Calculated properties

1. a free-standing (011) film of 8 cation layers cut from polar orthorhombic (Pca21) ZrO2, polar axis c, with 1 NH3 taken up on each face per 38 Å² cell: r2SCAN+rVV10 (remark: not checked against measurements; includes the effect of the field from its faces' net charge; it may have no barrier to the lower form; only metastable) excess normal force per unit width per face along the 5.27 Å cell edge (positive in tension) -1.07 N/m, half the slab's total excess 2D stress perpendicular to the 5.27 Å lattice vector (tensile positive) 0.39 N/m, excess shear stress abs(σ_12) per slab surface (axis 1 along the 5.27 Å lattice vector) 0.10 N/m